Computed values

PdPt6Ti in P4/mmm, #123, (001) biaxial strain, ε = +1% by r2SCAN => (001) out-of-plane strain -1.212 %
CrCu2S4 in P-42m, #111, (001) biaxial strain, ε = -2% by r²SCAN+rVV10 => (001) out-of-plane strain 1.091 %
LaRhAs in I41md, -0.75% biaxial strain in the (001) plane by r2SCAN => (001) out-of-plane strain 0.842 %
CaCuFTe in P4/nmm, #129, (001) biaxial strain, ε = -0.75% by HSE06 => (001) out-of-plane strain 0.808 %
VPt in P4/mmm, -1% biaxial strain in the (001) plane by r2SCAN => (001) out-of-plane strain 0.695 %
CoLaP in I4_1md, #109, (001) biaxial strain, ε = +0.8% by r2SCAN => (001) out-of-plane strain -0.742 %
BaIn3Mg in I-4m2, #119, (001) biaxial strain, ε = -0.5% by r2SCAN => (001) out-of-plane strain 0.296 %
In3NaP2Te2 in P-4m2, #115, (001) biaxial strain, ε = -1% by HSE06 => (001) out-of-plane strain 0.954 %
AuLa2LiO2Te2 in P-4m2, #115, (001) biaxial strain, ε = +0.75% by r2SCAN => (001) out-of-plane strain -0.866 %
Pt2Si2TiZr in P-4m2, #115, (001) biaxial strain, ε = -3% by r2SCAN => (001) out-of-plane strain 3.546 %
Sc2GaN3 in I4/mmm, -1% biaxial strain in the (001) plane by HSE06 => (001) out-of-plane strain 0.789 %
Cs2O5P2S in Imm2, #44, (001) biaxial strain, ε = +2% by r2SCAN => (001) out-of-plane strain -1.212 %
BMg3N3 in P4/mmm, #123, (001) biaxial strain, ε = +1.5% by HSE06 => (001) out-of-plane strain -0.546 %
CaZr2Ir2 in I4/mmm, -1.5% biaxial strain in the (001) plane by r2SCAN => (001) out-of-plane strain 1.563 %
BaCa4Cd in P4/mmm, #123, (001) biaxial strain, ε = +1.5% by r2SCAN => (001) out-of-plane strain -1.797 %
ScAlN2 in P4/mmm, +1.2% biaxial strain in the (001) plane by r2SCAN => (001) out-of-plane strain -0.796 %
Cd4Se5Sn in I-4, #82, (001) biaxial strain, ε = +3% by r2SCAN => (001) out-of-plane strain -4.825 %
Rb4SSe in P4/mmm, -0.5% biaxial strain in the (001) plane by r2SCAN => (001) out-of-plane strain 0.386 %
CdLiNaO4Ti in I-4, #82, (001) biaxial strain, ε = +3% by r2SCAN => (001) out-of-plane strain -5.993 %
Al3NbRh2 in P4/mmm, #123, (001) biaxial strain, ε = +1% by r2SCAN => (001) out-of-plane strain -1.067 %
ordered Ga0.2Al0.8P in I-4, #82, (001) biaxial strain, ε = -1.6% by r2SCAN => (001) out-of-plane strain 1.506 %
Ir2VZn in P4/mmm, #123, (001) biaxial strain, ε = -2% by r2SCAN => (001) out-of-plane strain 2.930 %
Bi2In4PSb in I-4, #82, (001) biaxial strain, ε = +2% by r2SCAN => (001) out-of-plane strain -2.240 %
Cd2HgMgSe4 in I-42m, #121, (001) biaxial strain, ε = +1.2% by HSE06 => (001) out-of-plane strain -1.671 %